Simulation summary

reaction TiF(OH)⁺(g) → Ti(OH)⁺(g) + F(g) | ωB97M-V//ωB97X-D3(BJ) (remark: not checked against measurements) | dissociation energy D_0 5.66 eV
bare β-Si3N4(0001), C atom (in C2H5; bonded to 2 H and C, and to Si of the surface) of reacted ZnEt2 (split into C2H5Zn (on N and Si) and C2H5 (on Si)), coverage 0.67 per nm² | r2SCAN ΔSCF on r2SCAN+rVV10 geometries (remark: not checked against measurements; the surface is metastable, as it has a lower form; other products may be lower) | core-level C 1s binding-energy shift (relative to C bonded to 2 H, C and Zn in gaseous ZnEt2) -0.47 eV | initial-state part of the C 1s shift (relative to C bonded to 2 H, C and Zn in gaseous ZnEt2) 0.49 eV | final-state (screening) part of the C 1s shift (relative to C bonded to 2 H, C and Zn in gaseous ZnEt2) -0.96 eV
a-GaZnO (Ga:Zn = 1:1), Zn atom (neighbours O at 1.94, 1.97, 1.97 and 2.04 Å; nearest metal Zn at 2.97 Å; 2.79 Å from the defect) at interstitial H (charge 0; as H on metal; nearest metals Zn at 1.8 Å, Zn at 1.9 Å, Zn at 2.2 Å, Zn at 2.6 Å and Zn at 2.8 Å) | LAK on r2SCAN geometries (remark: a learned potential made the glass; the structure isn't a minimum in HSE06; this form is never the stable one in HSE06) | s-orbital spin population in the atom's PAW sphere -0.002 electrons | p spin population ρ_p inside the atom's PAW sphere -0.001 electrons | spin-up minus spin-down d occupation in the atom's PAW sphere 0.003 electrons
a-TiO₂ with a surface OH coverage of 4.1 per nm², reaction O-H* + Ti(NMe2)4 → O-Ti(NMe2)3* + HNMe2 (Ti(NMe2)4 = tetrakis(dimethylamido)titanium) at a full inhibitor layer of aniline (bound by aniline + OH* → C6H6N* + H2O; 2.7 per nm²), less one molecule per cell,, lateral cell area 1.46 nm², under 10 Pa of gas | transition-state theory on HSE06-D3(BJ)//r2SCAN+rVV10 (remark: not checked against measurements; one patch of a glass that a learned potential made; with estimated vibrations) | log10 of the net turnover frequency in s⁻¹ at 150 °C, neglecting competing reactions 4.0 | log10 of the net turnover frequency in s⁻¹ at 250 °C, neglecting competing reactions 3.5 | log10 of the net turnover frequency in s⁻¹ at 350 °C, neglecting competing reactions 2.3
tin atom replacing tungsten in a free-standing 2H-WSe₂ monolayer | DFT-HSE06 (remark: such sites, shapes and spins missed their lab check) | Bader charge of the Sn atom in charge state -1 1.40 e | net spin polarization N_↑ − N_↓ in the -2 charge state 0.0 μB | nearest-neighbor distance of the Sn atom (to Se) in the -2 charge state 2.64 Å | Bader charge of the Sn atom in charge state -2 1.43 e
a bilayer of WSSe (S-W-Se from the bottom) on MoSSe (Se-Mo-S from the bottom) in AbA CbC stacking, sites lettered from the bottom, anions in capitals, strained to a common lattice | optB86b-vdW (remark: not checked against measurements) | ΔV (top vacuum − bottom vacuum) 18.1 mV | interlayer shear mode of rigid layers 15.3 cm⁻¹ | layer-breathing mode (LBM) frequency for rigid layers 27.8 cm⁻¹
bulk Ga2O3 [C2/m], etch reaction 1/2 Ga2O3(s) + 3 CH3COOH(g) → Ga(CH3COO)3(g) + 1.5 H2O(g) | ωB97M-V//r2SCAN+rVV10 (remark: only r2SCAN+rVV10 has a lab check's verdict) | energy of the overall reaction per atom removed 0.42 eV
AlHCl2 adsorbed on Cu(111) | optB88-vdW//rev-vdW-DF2 (remark: the same calculation in rev-vdW-DF2 missed its lab check) | binding energy to the surface (negative if bound) -1.41 eV | E_f [reference phases: Al(s), HCl(g), H₂(g)] -3.32 eV
wurtzite AlN(0001) thin-film capacitor with its top and bottom Cr(110) electrodes shorted together, single-domain slab with 8 cation planes, bcc chromium strained to fit it, atomically abrupt interfaces | RPBE on r2SCAN+rVV10 geometries (remark: the same calculation in HSE06 missed its lab check) | E_C − E_F at the interface that the polarisation points away from 1.79 eV | electron barrier Φ_e at the interface with positive bound polarization charge 2.56 eV | depth of the valence-band maximum below the electrode Fermi level (P away from the interface) 2.57 eV | p-type Schottky barrier with polarisation pointing towards the interface 1.80 eV
a-InZnO (In:Zn = 1:1), In atom (bonded to 6 O; 3.00 Å from the defect) at interstitial H (charge -1; as a hydroxyl; nearest metals Zn at 2.4 Å, Zn at 2.4 Å, Zn at 2.5 Å, In at 2.7 Å and In at 3.0 Å) | LAK on r2SCAN geometries (remark: such values missed their lab check, which had only other elements; a learned potential made the glass; it may ionize in a larger cell; metals trap two of the electrons, and in HSE06 such forms are almost never as stable as charge +1) | ¹¹⁵In NMR quadrupolar coupling parameter C_Q -315 MHz
an O vacancy near the interface of HfO2 on Si(001), 6.5 Å into the amorphous HfO2 from interface 1, the upper (001) face of Si against HfO2, at a site bonded to 3 Hf | HISS (remark: one site in one model; a lower structure may be missing; the same calculation in HSE06 missed its lab check) | E(+2/+1) − E_V, with E_V of Si 1.07 eV
Ni substituting for one Al atom in the top layer of Al/Co-terminated CoAl(110) | rev-vdW-DF2 (remark: this method missed its lab check on pure metals) | substitutional formation energy referenced to ferromagnetic solid Ni and to solid Al 1.83 eV | segregation energy relative to the equivalent site 4.1 Å below the surface (negative if this site is favored) 0.05 eV
reaction SnH₃(g) + e⁻ → SnH₂⁻(g) + H(g) | r2SCAN-D4//ωB97X-D3(BJ) (remark: not checked against measurements) | 0 K thermochemical limit for the reaction 0.81 eV
H at an interstitial site in amorphous In-Ga-Zn oxide (In:Ga:Zn = 2:1:2 at. ratio), Zn–H–Zn bridge in charge state -1, bonds of 1.67 and 1.68 Å, min. H···O separation 2.56 Å | DFT-r2SCAN (remark: a learned potential made the glass; this method's wavenumbers just missed their lab check) | maximum harmonic vibrational wavenumber of H 1447 cm⁻¹ | Bader net charge on hydrogen -0.41 e
hydrogenated a-SiCN containing 39 atom % H (Si₃₆N₂₂C₂₈H₅₄ supercell), reaction Si-CH3 + H2O → Si-OH + CH4 of one molecule with one Si-CH3 bond, TS geometry, one site chosen for a low TS energy (before reaction: bond length 1.86 Å, Si under attack bound to 3 N and 1 C, departing C bound to 3 H and 1 Si at 109°, 112° and 113° from the bond) | r2SCAN+rVV10 (remark: the glass is a bond-switching model) | imaginary frequency ν‡ with the rest of the glass network frozen 1173 cm⁻¹ | d(Si–C) between the attacked and leaving atoms 2.22 Å | distance of the molecule's oxygen atom from the attacked silicon atom 1.83 Å | O(molecule)–H(transferred) distance 1.25 Å | r(leaving C···transferred H) 1.35 Å
bare Mo(110) slab, inhibitor layer of (dimethylamino)trimethylsilane (bound by SiMe3(NMe2) → SiC5H14N* + ½ H2), in-plane cell area 1.54 nm² | rev-vdW-DF2//r2SCAN+rVV10 (remark: r2SCAN+rVV10 missed its lab check on layers' densities and losses) | reaction energy per molecule for raising the grafting density from 0 to 0.7 nm⁻² -1.46 eV | reaction energy per molecule for raising the grafting density from 0.7 to 1.3 nm⁻² -1.21 eV | reaction energy per molecule for raising the grafting density from 1.3 to 2 nm⁻² -1.09 eV | reaction energy per molecule for raising the grafting density from 2 to 2.6 nm⁻² -0.25 eV
heavily doped GaAs (F-43m) with 3.12% substitution of Ga by Si ([Si] = 6.9×10²⁰ cm⁻³), periodic dopants in charge state q = 0, undoped lattice parameters from r2SCAN, w/o SOC | HSE06 on r2SCAN geometries (remark: not checked against measurements) | E_c(L) − E_CBM in the undoped host 0.411 eV | L-valley energy relative to the conduction band edge (doped minus undoped) 0.019 eV
the reaction Co(PF3)* → Co* + PF3* on Co/Si-terminated CoSi(100) | optB88-vdW//rev-vdW-DF2 (remark: this method puts whole depositions too far uphill) | ΔE_rxn (species adsorbed separately) 0.01 eV
anatase cell of 16 TiO₂ units with gallium replacing 1 of the titanium atoms and 1 H in the interstices, energetically preferred among sampled configurations, mechanically free | HSE06 on r2SCAN+rVV10 geometries (remark: the same calculation in r2SCAN+rVV10 missed its lab check; the rutile cell can't hold a distortion that may lower it; these methods wrongly put other TiO2 phases below rutile) | total energy referenced to the rutile polymorph -67.7 meV per formula unit
amorphous InGaZnO₄ with a low mass density of 4.75 g cm⁻³, Ga atom (neighbours O at 1.81, 1.81, 1.89 and 1.89 Å; nearest metal Ga at 3.05 Å), sample 8, generated by quenching, no defect introduced | DFT-r2SCAN (remark: not checked against measurements; a learned potential made the glass) | ΔE_B(Ga 1s, initial state) with respect to the pristine-film Ga average -0.07 eV
gaseous S(O)H2⁻, doublet, in loosely held pieces, anion of: dihydridooxosulfur | ωB97X-D3(BJ) | ZPVE 0.464 eV
clean monoclinic ZrO₂(1̄11) surface, surface Zr atom (bonded to 6 O, and to F of the adsorbate; 1.6 Å below the adsorbate-free surface's top heavy atom; one of 3 alike) beside reacted NF3 (split into NO (with O from the slab, with no bond to the surface) and 3 × F (on Zr)), coverage = 0.75/nm2 | PBEsol ΔSCF on r2SCAN+rVV10 geometries (remark: its lab check passed, but had no case like this; its calibration, in a metal, may not carry over; other products may be lower; less sure for a transition metal in a compound) | Zr 3d5/2 binding energy (referenced to the vacuum level of the adsorbate-free surface, calibrated to one measured line) 186.63 eV
Sb on Se's site in free-standing monolayer InSe | DFT-HSE06 (remark: not checked against measurements) | formation energy of the neutral defect relative to solid Sb and solid Se 2.21 eV
5-cation-layer free-standing (100) slab of NaCl-type AlN (Fm-3m), nothing adsorbed on either face | r2SCAN+rVV10 (remark: not checked against measurements) | cation interlayer distance d_1,2, counted from the surface and averaged over the two sides of the slab 1.980 Å | cation interlayer distance d_2,3, counted from the surface and averaged over the two sides of the slab 2.023 Å
wurtzite GaN containing 33.3 at.% indium relative to total cations, single-domain (0001) epitaxial film, +2% biaxial strain, alloy modeled by one Ga₃₂In₁₆N₄₈ SQS | DFT-PBEsol (remark: the same calculation in r2SCAN+rVV10 missed its lab check) | effective d33 of a film clamped by its substrate, along the film normal 4.31 pm/V
InF₃ (011̄2), ligand transfer F* + AlCl(CH3)2 → Cl* + AlF(CH3)2, which hands Cl to a top In atom (originally bonded to 6 F), 1.17 nm² slab cell | r2SCAN+rVV10 (remark: not checked against measurements; other bonds change too) | overall reaction energy, separated reactants to separated products -0.24 eV | reaction energy from the separated reactants to the adsorbed products, before desorption -2.98 eV | desorption energy of the product molecule 2.73 eV
MoO₂Br + Br⁺ + 2e⁻ channel in the electron ionization of gas-phase MoO₂Br₂ | PBE0-D3(BJ)//ωB97X-D3(BJ) (remark: not checked against measurements) | 0 K thermochemical limit for the reaction 15.36 eV
the gas-phase reaction MnCl2 → MnCl + Cl | a collision-limit estimate on PBE0-D3(BJ) (remark: not checked against measurements) | log10 of an upper bound on the high-pressure rate constant in s⁻¹ at 200 °C -31.5 | log10 of an upper bound on the high-pressure rate constant in s⁻¹ at 300 °C -23.1 | log10 of an upper bound on the high-pressure rate constant in s⁻¹ at 400 °C -17.2
bare p(2x2) Ge(100) slab with buckled Ge–Ge dimers, band of the Ge-Cl stretch of Cl bonded to Ge (one mode per cell) at the reacting site after the step HfCl4 → HfCl3* + Cl*, 1.3 nm² per periodic cell | DFT-PBEsol (remark: not checked against measurements; the product may have lower forms; rough, from few k-points) | infrared band strength per cell, summed over the two in-plane axes 19 km/mol
otherwise H-passivated Si(110) surface, reaction SnH4(g) → SnH3* + H* (dissociative adsorption) at two top atoms that surface each other across a trough (bare Si and bare Si), in-plane supercell area 1.25 nm² | HSE06-D3(BJ)//r2SCAN+rVV10 (remark: not checked against measurements) | adsorption energy prior to reaction, negative for binding -0.37 eV | reaction energy relative to the separated reactants -2.88 eV
Al substituting for Co at the coincidence interface of Si-terminated CoSi2(111) with Ru(0001), 1 solute per 0.86 nm², 7:13 surface unit cell match, twist angle 5.2°, Ru strain 2% and 2% | DFT-PBEsol (remark: the same calculation in r2SCAN missed its lab check; an idealized interface, with no sites tried inside the Ru; the conductor would break within itself first) | solute-induced change in the work of separation per solute atom in the Rice-Wang model, solute on the Ru side after fracture (negative = embrittling) 0.50 eV
gas-phase dissociative electron attachment e⁻ + Ir(hfac)(cod) → Ir(cod)⁻ + hfac, cod: 1,5-cyclooctadiene, hfac: hexafluoroacetylacetonato | B2GP-PLYP-D3(BJ)//ωB97X-D3(BJ) (remark: not checked against measurements) | 0 K thermochemical limit for the reaction 5.29 eV